When CH3CHCHC* dissociation to CH2CHCHC* + H* at the (111) surface of nickel is calculated with r2SCAN+rVV10//rev-vdW-DF2 (remark: the same calculation in rev-vdW-DF2 missed its lab check), the activation barrier from the adsorbed reactant is 0.35 eV.
When gaseous NiOF (name: fluorooxonickel) is calculated with ωB97M-V//ωB97X-D3(BJ) (remark: the doublet is spin-contaminated, so the true gap may differ much), the electronic energy of the doublet relative to the quartet is 0.28 eV.
When a vacancy of Pt beside a vacancy of Se in free-standing monolayer 1T-PtSe2 is calculated with dielectric-dependent range-separated hybrid r2SCAN (remark: such values missed their lab check), the transition level above valence band (+1/0) is 0.64 eV, the transition level below conduction band (+1/0) is 1.84 eV, the transition level relative to the vacuum level (+1/0) is -5.80 eV, the transition level above valence band (0/-1) is 1.79 eV, the transition level below conduction band (0/-1) is 0.68 eV and the transition level relative to the vacuum level (0/-1) is -4.65 eV.
When a Ga atom (bonded to 5 O; 3.43 Å from the defect) at an O vacancy (charge +2; the missing O was bonded to 1 In and 2 Ga; nearest metals Ga at 2.2 Å, In at 2.3 Å, Ga at 2.4 Å, Ga at 3.4 Å and Zn at 3.5 Å) in amorphous In-Ga-Zn-O (In:Ga:Zn = 2:3:1) is calculated with r2SCAN meta-GGA (remark: such values missed their lab check; a learned potential made the glass), the quadrupole coupling C_Q of ⁷¹Ga is -18.5 MHz and the field-gradient asymmetry η is 0.34.
We ran RPBE + transition-state theory with r2SCAN vibrations on Zr_Al-V_Al pair in Al3Zr (space group Pm-3m, cubic) (remark: the same calculation in r2SCAN missed its lab check on diffusion in compounds) and found that its log10 of the defect's own diffusion coefficient in cm²/s at 300 °C is -11.5.
We ran dielectric-dependent range-separated hybrid r2SCAN on Re_Ti defect in a free-standing TiS3 monolayer (remark: a shallow level, mostly set by the cell's size; depends on the cell's size; such values missed their lab check) and found that its transition level above valence band (+1/0) is 0.92 eV, its transition level below conduction band (+1/0) is 0.58 eV and its transition level relative to the vacuum level (+1/0) is -5.11 eV.
When atomic O adsorbed on Si-terminated hexagonal MoSi2(10-11) is calculated with r2SCAN+rVV10//rev-vdW-DF2 (remark: the same calculation in rev-vdW-DF2 missed its lab check), the formation energy (against H2O(g) and H2(g)) is -1.09 eV.
When the reaction PH3 → PH2* + H* (with the H going to the surface's O) on a-HfO2 (6.7 OH/nm²) (1.19 nm² supercell) is calculated with rev-vdW-DF2//r2SCAN+rVV10 (remark: not checked against measurements; one patch of a glass that a learned potential made; other bonds change too), the reaction energy (from the separated reactants to the adsorbed products, with the surface annealed) is 0.13 eV.
We ran harmonic transition-state theory on RPBE//rev-vdW-DF2 on the reaction Cu(acac)2* → Cu(acac)* + acac* on Al-terminated θ-CuAl2(001) precovered with 2.7 C2H5 per nm² (1.83 nm² cell, acac: acetylacetonate) (remark: the saddle has no imaginary mode on a rigid slab; the surface itself rearranges; may be too fast, as any rise to the separated fragments isn't counted) and found that its log10 of the reaction probability per collision from the gas (300 °C, if the layer doesn't block it) is 0.0.
When Be-substituted polar orthorhombic ZrO2 with Be on 3.12% of cation sites and 1.56% of the O sites vacant to compensate it (zero stress, single Zr31BeO63 SQS, homogeneous polarization switching via Pbcm, O ions crossing the cation planes) is calculated with r2SCAN meta-GGA (remark: the same calculation in r2SCAN+rVV10 missed its lab check; real films switch at far lower fields), the intrinsic coercive field from the path's steepest slope (forward) is 22.9 MV/cm and the intrinsic coercive field from the path's steepest slope (backward) is 13.8 MV/cm.
When a single Cu adatom at an A step (with a square microfacet) of Co(0001) is calculated with transition-state theory on RPBE (remark: the same calculation in r2SCAN+rVV10 missed its lab check on barriers; the prefactor is assumed, and may be tenfold off), the rate per path of descending the step by exchange (25 °C) is 140 s⁻¹, the rate per path of descending the step by exchange (100 °C) is 14000 s⁻¹, the rate per path of descending the step by exchange (250 °C) is 2.9e+06 s⁻¹ and the rate per path of descending the step by exchange (400 °C) is 5.5e+07 s⁻¹.
We ran rev-vdW-DF2//r2SCAN+rVV10 on the etch step *NbF2 + *F → NbF3(g) (the Nb is an adatom, and takes F from the terrace) on F-covered Nb(110) (0.8 F atoms per nm² on the terrace) (1.23 nm² surface cell) (remark: not checked against measurements) and found that its activation barrier is 0.65 eV and its reverse barrier (from an intermediate) is 0.40 eV.
We ran r2SCAN ΔSCF on r2SCAN+rVV10 geometries on a Sn atom (bonded to 4 Mo of the surface) of reacted SnCl4 (split into Sn (on Mo) and 4 × Cl (on Mo)) on pristine Mo(110) (coverage 0.89 × 10¹⁴ cm⁻²) (remark: not checked against measurements; other products may be lower) and found that its core-level Sn 3d5/2 binding-energy shift (relative to Sn bonded to 4 Cl in gaseous SnCl4, after adding the adsorbate-free surface's work function) is -6.26 eV, its initial-state part of the Sn 3d5/2 shift (relative to Sn bonded to 4 Cl in gaseous SnCl4, after adding the adsorbate-free surface's work function) is -2.81 eV and its final-state (screening) part of the Sn 3d5/2 shift (relative to Sn bonded to 4 Cl in gaseous SnCl4, after adding the adsorbate-free surface's work function) is -3.45 eV.
We ran scalar-relativistic CCSD(T) on a neutral He atom interacting with a neutral Os atom in vacuum (lowest electronic state found, classical scattering, repulsive part of the potential, vs. center-of-mass energy) (remark: not checked against measurements) and found that its momentum-transfer cross section (at 100 eV) is 1.68 Å², its momentum-transfer cross section (at 300 eV) is 0.903 Å², its momentum-transfer cross section (at 1000 eV) is 0.394 Å² and its momentum-transfer cross section (at 3000 eV) is 0.159 Å².
When a gain peak (mostly the O-H stretch of OH bonded to three In) in the infrared difference spectrum (after less before, reacting groups only, field normal to the surface, 20 cm-1 line width) of the step O-H* + MoO2Cl2 → O-MoO2Cl* + HCl on hydroxylated bixbyite In2O3(111), with 3.4 bridging OH per nm² (1.8 nm² cell) is calculated with r2SCAN+rVV10 (remark: such values missed their lab check in r2SCAN+rVV10; the product may have lower forms), the harmonic wavenumber is 3789 cm-1.
We ran HSE06-D3//r2SCAN+rVV10 on atomic O adsorbed on hydroxylated β-Ga2O3(010), with 5.8 terminal OH and 5.8 bridging OH per nm² (coverage 0.73 per nm²) (remark: not checked against measurements; at best metastable, as a reacted form is lower in r2SCAN+rVV10; a bond of the surface opens) and found that its adsorption energy (negative if bound) is -1.52 eV and its adsorption energy (against half a free O2 molecule) is 1.19 eV.
We ran ωB97M-V/SMD//B3LYP-D4 on the reaction of Br2 with Si(OH)(SiH3)3 in water to give SiBr(OH)(SiH3)2 and SiH3Br (non-ionized species at 1 mol·L⁻¹ in pure water, solvent not modeled explicitly) (remark: checked against only a few measurements) and found that its Gibbs energy of reaction at 25 °C is -294.9 kJ/mol and its electronic energy of reaction is -296.3 kJ/mol.
We ran LAK + a wind-force scattering model on the jump of one host Ni atom into a neighboring Ni vacancy in Ni2Si (space group Pnma) (2.61 Å jump with fractional vector 0.37, 0, 0.27, from the 4c Ni site whose nearest neighbor is Si at 2.32 Å to the 4c Ni site whose nearest neighbor is Si at 2.29 Å) (remark: the same calculation in r2SCAN missed its lab check; its sign is often wrong in transition metals) and found that its electron-wind coefficient K, the wind's effective charge times the resistivity (negative if pushed along the electron flow) (current along the jump) is -77 μΩ cm.
When Y/V co-substituted Pca2₁ ZrO2 (Y on 9.38% of cation sites, V on 9.38% of cation sites) (zero external stress, random alloy modelled by one Zr26Y3V3O64 SQS) is calculated with HSE06 hybrid DFT (remark: not checked against measurements; the polar phase is strongly distorted), the mean optical permittivity is 4.70.
When CH3NH adsorbed on Co/Si-terminated CoSi2(110) is calculated with rev-vdW-DF2 (remark: this method missed its lab check), the formation energy (against CH4(g), NH3(g) and H2(g)) is -0.27 eV.
We ran LC-ωPBE-D3(BJ)/SMD//B3LYP-D4 on the aqueous oxidation of the Si-B bond of SiH2(OH)-BH3⁻ (a cluster model of boron-doped silicon) by HO2⁻ (oxidation by a one-step mechanism, 1 mol dm⁻³ etchant, 3 explicit water molecules added) (remark: this method missed its lab check; continuum solvation is poor at so high a charge) and found that its Gibbs energy barrier at 25 °C (largest rise from the reactants or any minimum reached first) is 110.7 kJ/mol and its log10 of the Eyring rate per bond in s⁻¹ (25 °C, 1 mol/L of etchant) is -6.6.
When H atom adsorbed on Ru(0001) at a H precoverage of 10.1 nm⁻² (surface cell area 1.59 nm²) is calculated with rev-vdW-DF2 (remark: this method missed its lab check on clean surfaces; the search may have missed a lower arrangement of the layer; the clean surface's cell may differ in width), the change in adsorption energy from the clean surface (positive if weaker) is 0.08 eV.
When the reaction SiMe2(nOct)(NMe2) → C12H28NSi* + H* (by C-H scission; SiMe2(nOct)(NMe2) = (dimethylamino)dimethyl(octyl)silane) on bare Cu(111) surface (1.48 nm² supercell) is calculated with r2SCAN+rVV10 (remark: not checked against measurements), the reaction energy (from the separated reactants to the adsorbed products, with the surface annealed) is -1.59 eV.
When the intrinsic stacking fault (ISF) on (111) in BN (space group F-43m, cubic) (hole concentration 10×10²⁰ cm⁻³) is calculated with HSE06 on r2SCAN geometries (remark: not checked against measurements; the cell has little or no gap), the fault energy is 203 mJ/m².